Calculated properties

Within HSEsol, BiSc15Mo8O48 (Fmm2) is found to have a theoretical energy band gap of 2.52 eV.
Within DFT (r2SCAN), PuNiC2 (Amm2) is found to have a theoretical energy band gap of 0.00 eV.
rutile SnO2 (start: HSE06) was studied in GW (G₀W₀@HSE06), where its theoretical energy band gap equals 3.92 eV. Measurements on SnO2 (P42/mnm) find a band gap of 3.6 eV (bulk).
HgZnSn2Sb4 (I-4) was studied in r2SCAN+rVV10, where its theoretical energy band gap equals 0.00 eV.
Ag24SbP7Se32 (Cm) was studied in HSEsol, where its theoretical energy band gap equals 1.28 eV.
KAu2Cd4 (I4/mmm) was studied in DFT (r2SCAN), where its theoretical energy band gap equals 0.00 eV.
Within DFT (r2SCAN), chalcopyrite MgGeP2 is found to have a theoretical energy band gap of 1.74 eV. Experiment gives MgGeP2 (sphalerite, F-43m) a band gap of 2.0 eV.
Within hybrid DFT (HSE06), In5SnSb3Te (C2221) is found to have a theoretical energy band gap of 0.32 eV.